Simulation summary

MgNi2P2 (I4/mmm), (100) surface, 5.7 Å film | r2SCAN | mean distance to the nearest neighbour: 2.292 Å | distance between the film's outermost nuclei: 4.083 Å | shortest distance between two atoms: 2.142 Å
Y$_{6}$BiP$_{2}$Te$_{3}$ (P-1), neutral yttrium vacancy (next to 1 Bi, 2 P and 3 Te), 36 atoms/cell | r2SCAN (remark: doubtful: the average over energy may be far from the value at the Fermi level itself, and can even change the other way) | density of states within about 0.4 eV of the Fermi level: 0.313 states/eV per atom
Ag$_{2}$CuInS$_{4}$ (I-4), neutral silver vacancy (site 2 of 2), 32-atom simulation cell, with respect to the elemental phases | r2SCAN | formation energy: 1.64 eV
Zr$_{3}$Pt$_{5}$ (P4/mmm), titanium dopant on a zirconium site (14-fold site), 1 of 12 replaced | SevenNet-0 (machine-learned potential) | substitution energy: 0.29 eV
Ta3W3Mo (R3m), V substituting for Mo, 1 in 4 | r2SCAN | lattice constant a: 4.527 Å | lattice constant c: 19.53 Å | mean distance from the doped site to its 14 nearest neighbours: 2.956 Å | change in volume per atom: -0.418 %
Co2Se3 (R-3c), (0001) surface, 7.7 Å film | PBEsol | surface energy: 0.32 J/m²
RbK2H2F (I4/mmm), (110) surface, 11.2 Å film | PBEsol | surface energy: 0.15 J/m²
MgZnS$_{2}$ (Cm) | r2SCAN | shear modulus (Hill average): 26.85 GPa | Young's modulus (Hill average): 71.27 GPa | Poisson's ratio (Hill average): 0.327 | longitudinal speed of sound in a polycrystal: 5.869 km/s | transverse speed of sound in a polycrystal: 2.973 km/s | elastic Debye temperature: 359.5 K
CrI3, sheet | mBEEF | largest spin moment on one atom: 3.249 μB
YIr5 (P6/mmm) | MACE-MPA-0 (machine-learned potential) | elastic constant C44: 83.70 GPa | highest zone-centre vibration of the computed cell: 192.4 cm⁻¹ | Poisson's ratio (Hill average): 0.342 | longitudinal speed of sound in a polycrystal: 4.610 km/s | transverse speed of sound in a polycrystal: 2.257 km/s | elastic Debye temperature: 290.3 K
CaIn$_{3}$ (P6$_{3}$/mmc), neutral boron interstitial, 24-atom supercell, Ca-rich conditions | HSE06 (remark: doubtful: it includes the strain energy of another functional's geometry) | formation energy: 2.17 eV
MoNbAs$_{3}$ (C2/m) | r2SCAN | formation energy: -0.40 eV per atom